Computed values

PdCuAuIn [#47]; GGA-PBEsol; bulk modulus: 154 GPa